Calculations on Ga₂InPSb₂ [I-4m2] with PET-OMat-S (machine-learned potential) yield a ΔH_f of -0.13 eV per atom.
With PET-OMat-S (machine-learned potential), we obtain for B2 TaW a ΔH_f of -0.09 eV per atom.
Calculations on ordered Cs₀.₇₅Na₀.₂₅I [Pm-3m] with DFT-LDA yield a ΔH_f of -1.69 eV per atom.
With AM05, we obtain for CNRuTi [P3m1] (remark: doubtful: it includes the strain energy of another functional's geometry) a ΔH_f of -0.26 eV per atom.
With PW91, we obtain for Rb₃W [Fm-3m] a ΔH_f of 1.89 eV per atom.
Calculations on Li₃Si [Pm-3m] with DFT (PBE) yield a ΔH_f of -0.09 eV per atom.
With r2SCAN meta-GGA, we obtain for AsBMo₂ [P-6m2] a ΔH_f of -0.17 eV per atom.
With LAK, we obtain for InN₄Sc₂Y [R-3m] (remark: doubtful: it includes the strain energy of another functional's geometry) a ΔH_f of -1.46 eV per atom.
Calculations on RhIn3 [Pm-3m] with DFT (PBEsol) yield a ΔH_f of 0.04 eV per atom.
Calculations on CSi₃ [R3m] with SCAN yield a ΔH_f of 0.28 eV per atom.
Calculations on ordered Sc₀.₅In₀.₅N [P4/mmm] with DFT (PBEsol) yield a ΔH_f of -0.90 eV per atom.
Experimentally, CaSi2 (C12, R-3m) has a formation enthalpy of -151 kJ/mol (298 K). Calculations on calcium disilicide [I4/mmm] with MACE-MPA-0 (machine-learned potential) yield a ΔH_f of 0.05 eV per atom.
With MACE-MPA-0 (machine-learned potential), we obtain for ThCr2Si2-type Ir₂Si₂Y a ΔH_f of -1.09 eV per atom.
Calculations on TaVAl6 [Cmmm] with PET-OMAD-S (machine-learned potential) yield a ΔH_f of -0.28 eV per atom.
Calculations on NRuZr₂ [P6₃/mmc] with PET-MAD-S 1.6 (machine-learned potential) yield a ΔH_f of -1.08 eV per atom.
Calculations on AuCu₂Y₃ [P-3m1] with DFT (PBE) yield a ΔH_f of -0.46 eV per atom.
In experiments on NiAl (Pm-3m), the formation enthalpy is -117 kJ/mol. With DFT (PBEsol), we obtain for CsCl-type nickel monoaluminide a ΔH_f of -0.68 eV per atom.
When TaN (phase not stated) is measured, the formation enthalpy is -58.2 kcal/mol (298 K). Calculations on θ-tantalum(III) nitride with DFT (PBE) yield a ΔH_f of -1.13 eV per atom.
Experimentally, LaC2 (I4/mmm) has a formation enthalpy of -17 kcal/mol (298 K). Calculations on tetragonal lanthanum carbide [I4/mmm] with PET-OMAD-S (machine-learned potential) yield a ΔH_f of 0.05 eV per atom.
With DFT (PBE), we obtain for BGaP₃Sb [P3m1] a ΔH_f of 0.10 eV per atom.
With r2SCAN meta-GGA, we obtain for ordered WGe₀.₅Si₁.₅ [P4mm] a ΔH_f of -0.18 eV per atom.
Calculations on ordered CdTe₀.₅S₀.₅ [Cm] with PET-OMAD-S (machine-learned potential) yield a ΔH_f of -0.47 eV per atom.
With PET-OMAD-S (machine-learned potential), we obtain for ordered LaSb₀.₇₅P₀.₂₅ [Pm-3m] a ΔH_f of -1.09 eV per atom.
Experimentally, AlB2 (P6/mmm) has a formation enthalpy of -67 kJ/mol (hexagonal). Calculations on aluminium diboride [P6/mmm] with PW91 yield a ΔH_f of -0.08 eV per atom.
Calculations on CaCu5-type YCu5 [P6/mmm] with LDA+SOC (remark: doubtful: it includes the strain energy of another functional's geometry) yield a ΔH_f of -0.19 eV per atom.
With MACE-MPA-0 (machine-learned potential), we obtain for zirconium monosulfide [P4/nmm] a ΔH_f of -1.47 eV per atom.
Measurements on Mo3Ge (Pm-3n) find a formation enthalpy of -21 kJ/mol, or -0.0544 eV/atom. Calculations on A15 Mo3Ge [Pm-3n] with r2SCAN meta-GGA yield a ΔH_f of -0.16 eV per atom.
With DFT (PBEsol), we obtain for K4H3Cl [Pm-3m] a ΔH_f of -0.64 eV per atom.
Calculations on Mo₂N₃Ta [P-62m] with DFT (PBEsol) yield a ΔH_f of -0.78 eV per atom.
With DFT (PBE), we obtain for AgTi₃ [I4/mmm] a ΔH_f of 0.09 eV per atom.
Measurements on Al3Ni2 (P-3m1) find a formation enthalpy of -282.42 kJ/mol (298 K). Calculations on delta-Al₃Ni₂ [P-3m1] with DFT-LDA yield a ΔH_f of -0.65 eV per atom.
With r2SCAN meta-GGA, we obtain for Be₅Pt [F-43m] (remark: doubtful: it includes the strain energy of another functional's geometry) a ΔH_f of -0.49 eV per atom.